{"compound": "CMo₄N₃Ti₈", "space_group": "P3̄m1", "method": "PBEsol", "calculated band gap [eV]": 0.00}
{"compound": "AlNbO₄ (aluminum niobate)", "space_group": "P4̄m2", "method": "PBE", "calculated band gap [eV]": 2.23}
{"compound": "intermetallic TiIrCo₂", "space_group": "P4/mmm", "method": "optB88-vdW", "calculated band gap [eV]": 0.00}
{"compound": "GaBP2", "space_group": "P3m1", "system": "+2% uniaxial strain along [0001]", "method": "GW (G₀W₀@PBE)", "calculated band gap [eV]": 0.92}